DFT results

We ran TM on HfIr3 in Pm-3m, #221 and found that its near-Fermi-level density of states (DOS, window half-width ≈ 0.4 eV) is 0.721 states/eV per atom. We ran PBEsol on Cd2Ge2PBi2As in C2, #5 and found that its near-Fermi-level density of states (DOS, window half-width ≈ 0.4 eV) is 0.144 states/eV per atom and its Cd2Ge2PAs3–Cd2Ge2PBi3 mixing energy (C2 endmembers as reference) is 34.17 meV/atom. We ran OFR2 on Zr6FeSb2 in P-62m, #189 and found that its near-Fermi-level density of states (DOS, window half-width ≈ 0.4 eV) is 0.945 states/eV per atom. We ran r²SCAN on Li2CdLa3Pd3 in Amm2 and found that its near-Fermi-level density of states (DOS, window half-width ≈ 0.4 eV) is 0.598 states/eV per atom. When an indium-for-palladium substitution (11-fold site) in Pd2Ge in P31m, #157 (1 in 18) is calculated with HISS, the near-Fermi-level density of states (DOS, window half-width ≈ 0.4 eV) is 0.160 states/eV per atom. We ran r²SCAN+SOC on a neutral platinum-on-iridium antisite (site 3 of 3) in Mo2Ir5Pt in Amm2, #38 (32-atom cell) and found that its near-Fermi-level density of states (DOS, window half-width ≈ 0.4 eV) is 0.753 states/eV per atom. We ran r²SCAN on B substituting for C (site 8 of 8) in HfNbV2C4 in R3m (4.17% B) and found that its near-Fermi-level density of states (DOS, window half-width ≈ 0.4 eV) is 0.394 states/eV per atom. When Zr2GaSeS3 in C2/m, #12 is calculated with BLYP, the near-Fermi-level density of states (DOS, window half-width ≈ 0.4 eV) is 0.335 states/eV per atom. When a neutral C-on-B antisite in CaPt2B2C in I4/mmm (30-atom cell) is calculated with HSE12s, the near-Fermi-level density of states (DOS, window half-width ≈ 0.4 eV) is 0.142 states/eV per atom. When P substituting for C (site 3 of 3) in Hf4NbC5 in R-3m (1 in 20) is calculated with r²SCAN, the near-Fermi-level density of states (DOS, window half-width ≈ 0.4 eV) is 0.204 states/eV per atom. We ran PBEsol on a molybdenum-for-tungsten substitution (15-fold site) in W3CoB3 in Cmcm, #63 (1 in 18) and found that its near-Fermi-level density of states (DOS, window half-width ≈ 0.4 eV) is 0.428 states/eV per atom. We ran PBEsol on Nb5GaSb2 in C2/c, #15 and found that its near-Fermi-level density of states (DOS, window half-width ≈ 0.4 eV) is 0.584 states/eV per atom. When a neutral phosphorus-site vacancy in SrPd2GeP in I4mm, #107 (25-atom cell) is calculated with r²SCAN, the near-Fermi-level density of states (DOS, window half-width ≈ 0.4 eV) is 0.426 states/eV per atom. When a copper-for-gold substitution in Sc5Co2Au in Fmmm, #69 (1 in 4) is calculated with r²SCAN, the near-Fermi-level density of states (DOS, window half-width ≈ 0.4 eV) is 0.971 states/eV per atom. When Mn3Fe2Ge3 in P63/mcm, #193 is calculated with MS-B86bl, the near-Fermi-level density of states (DOS, window half-width ≈ 0.4 eV) is 0.513 states/eV per atom, the spin polarisation of the electronic states near the Fermi level is -31.04 % and the maximum atom-resolved spin moment is 3.426 μ_B. When Ga substituting for In in WPt6In in P4/mmm (1 in 4) is calculated with r²SCAN, the near-Fermi-level density of states (DOS, window half-width ≈ 0.4 eV) is 0.613 states/eV per atom.